Calculated properties

At the PBEsol + SOC + Landauer transport level, the Σ97 (5 5 12)[1-10] symmetric tilt grain boundary in bcc W (remark: the same calculation in r2SCAN missed its lab check) shows a specific resistance of 1.38 fΩ m², a mean electron reflection probability of 52.2 % and a Landauer conductance per area of 0.3781 ×10¹⁵ S/m². At the LAK + Landauer transport level, the Al-terminated θ-CuAl2(110)/O/Al2-terminated θ-CuAl2(110) junction with 27.8 O atoms/nm² (bottom-to-top order, close-packed directions parallel) (remark: the same calculation in r2SCAN missed its lab check on sharp joins of pure metals; an idealized interface; may not be converged; tunneling, so only an order of magnitude; a lower structure may exist) shows a specific resistance of 434 fΩ m², a mean electron reflection probability of 99.7 % and a Landauer conductance per area of 0.002299 ×10¹⁵ S/m². At the PBEsol + SOC + Landauer transport level, the contact between (111)-oriented fcc Rh and (110)-oriented CsCl-type IrAl (listed bottom to top, 10:5 surface-cell match, strain ≤ 2.7%, close-packed rows parallel) (remark: the same calculation in r2SCAN missed its lab check on sharp joins of pure metals; an idealized interface) shows a specific resistance of 4.83 fΩ m², a mean electron reflection probability (incident from the lower Rh) of 93.0 %, a mean electron reflection probability (incident from the upper IrAl) of 51.5 % and a Landauer conductance per area of 0.1496 ×10¹⁵ S/m². According to PBEsol + Landauer transport, the asymmetric 46.4° grain boundary (12 -11 5)/(16 -3 -5) (Σ29) in fluorite CoSi2 (remark: the same calculation in r2SCAN missed its lab check on pure metals' clean boundaries; a lower structure may exist; may not be converged) has a specific resistance of 1.93 fΩ m², a mean electron reflection probability (incident from the (12 -11 5) grain) of 61.2 %, a mean electron reflection probability (incident from the (16 -3 -5) grain) of 60.8 % and a Landauer conductance per area of 0.3169 ×10¹⁵ S/m². According to PBEsol + Landauer transport, the Σ9 (221)[1-10] symmetric tilt grain boundary in fluorite NiSi2 (remark: the same calculation in r2SCAN missed its lab check on pure metals' clean boundaries) has a specific resistance of 2.34 fΩ m², a mean electron reflection probability of 58.5 % and a Landauer conductance per area of 0.2501 ×10¹⁵ S/m². According to LAK + Landauer transport, the face-centred cubic Ir(111) contact with a 7-atomic-layer rocksalt-structure TaN(111) interlayer, Ta-terminated (written from the bottom layer up, lattice-matched with 4:3:4 surface cells, strains up to 0.7%, close-packed rows misoriented by 30° at the lower interface and 30° at the upper, upper lead a twin of the lower) (remark: the same calculation in r2SCAN missed its lab check on sharp joins of pure metals; an idealized interface) has a specific resistance of 1.31 fΩ m², a mean electron reflection probability of 70.8 % and a Landauer conductance per area of 0.5414 ×10¹⁵ S/m². According to r2SCAN + Landauer transport, the Σ11 (77-1)/(-5-57)[1-10] asymmetric tilt grain boundary in rock-salt TiN (remark: this method missed its lab check on pure metals' clean boundaries; may not be converged) has a specific resistance of 1.23 fΩ m², a mean electron reflection probability (incident from the (77-1) grain) of 60.6 %, a mean electron reflection probability (incident from the (-5-57) grain) of 62.0 % and a Landauer conductance per area of 0.4984 ×10¹⁵ S/m². At the PBEsol + Landauer transport level, the C2/m CuAl(010) / 4 atomic planes of hcp Ru(0001) / C2/m CuAl(010) junction (listed from the bottom up, matched at 1:11:1 surface cells, strained by up to 3.5%, each crystal's close-packed rows turned from the last one's by 5° then 5°) (remark: the same calculation in r2SCAN missed its lab check on sharp joins of pure metals; an idealized interface) shows a specific resistance of 3.45 fΩ m², a mean electron reflection probability of 68.7 % and a Landauer conductance per area of 0.1988 ×10¹⁵ S/m². At the r2SCAN + Landauer transport level, the Σ9 (221)[1-10] symmetric tilt grain boundary in bcc Mo (remark: this method missed its lab check; may not be converged) shows a specific resistance of 0.892 fΩ m², a mean electron reflection probability of 51.6 % and a Landauer conductance per area of 0.5790 ×10¹⁵ S/m². At the LDA + Landauer transport level, the Ru2Al3(110)/F/Ru2Al3(110) sandwich (Os2Al3-type Ru2Al3, 8 F atoms per nm²) (bottom-to-top order, close-packed directions parallel) (remark: the same calculation in r2SCAN missed its lab check on sharp joins of pure metals; an idealized interface; its magnetic state is unsure; a lower structure may exist) shows a specific resistance of 4.05 fΩ m², a mean electron reflection probability of 67.8 % and a Landauer conductance per area of 0.1675 ×10¹⁵ S/m². At the r2SCAN + Landauer transport level, the CsCl-type NiAl(110) / about 5 Å of melt-quenched TaN / CsCl-type NiAl(110) junction (small samples, N = 3, lowest-energy one taken, film stack named from the bottom layer upward, close-packed directions parallel) (remark: this method missed its lab check on sharp joins of pure metals; a learned potential made the glass; the film has reacted with the leads) shows a specific resistance of 2.73 fΩ m², a mean electron reflection probability of 73.8 % and a Landauer conductance per area of 0.2706 ×10¹⁵ S/m². According to r2SCAN + Landauer transport, the CsCl-type RhAl(110) / 7 atomic planes of Ta-terminated rock-salt TaN(111) / CsCl-type RhAl(110) junction (listed from the bottom up, matched at 8:12:8 surface cells, strained by up to 2.9%, each crystal's close-packed rows turned from the last one's by 7° then 7°) (remark: this method missed its lab check on sharp joins of pure metals; an idealized interface; a layer is distorted or partly rebuilt) has a specific resistance of 11.9 fΩ m², a mean electron reflection probability of 82.6 % and a Landauer conductance per area of 0.06952 ×10¹⁵ S/m². According to LAK + Landauer transport, the rock-salt ZrN(001) / bcc Mo(110) junction (layers listed bottom to top, 4:6 commensurate supercell, up to 1.5% strain, close-packed directions misaligned by 11° between successive crystals) (remark: the same calculation in r2SCAN missed its lab check on sharp joins of pure metals; an idealized interface) has a specific resistance of 1.96 fΩ m², a mean electron reflection probability (incident from the lower ZrN) of 67.2 %, a mean electron reflection probability (incident from the upper Mo) of 68.8 % and a Landauer conductance per area of 0.3469 ×10¹⁵ S/m². At the LAK + Landauer transport level, the Σ19 (532)[-111] symmetric tilt grain boundary in fcc Ag (remark: the same calculation in r2SCAN missed its lab check) shows a specific resistance of 0.173 fΩ m², a mean electron reflection probability of 13.2 % and a Landauer conductance per area of 0.7611 ×10¹⁵ S/m². At the PBEsol + SOC + Landauer transport level, the fcc Cu(111)–B20 PtAl(001) contact (layers listed bottom to top, 17:4 commensurate supercell, up to 1.9% strain, close-packed directions misaligned by 6° between successive crystals) (remark: the same calculation in r2SCAN missed its lab check on sharp joins of pure metals; an idealized interface; sensitive to the cell, as the crystal has few channels) shows a specific resistance of 7.03 fΩ m², a mean electron reflection probability (incident from the lower Cu) of 91.1 %, a mean electron reflection probability (incident from the upper PtAl) of 47.8 % and a Landauer conductance per area of 0.09878 ×10¹⁵ S/m². According to LAK + Landauer transport, the C11b WSi2(110) / 4 atomic planes of bcc Ta(110) / C11b WSi2(110) junction (listed from the bottom up, matched at 3:7:3 surface cells, strained by up to 1.9%, each crystal's close-packed rows turned from the last one's by 6° then 6°) (remark: the same calculation in r2SCAN missed its lab check on sharp joins of pure metals; an idealized interface; sensitive to the cell, as the crystal has few channels) has a specific resistance of 9.96 fΩ m², a mean electron reflection probability of 56.8 % and a Landauer conductance per area of 0.05704 ×10¹⁵ S/m².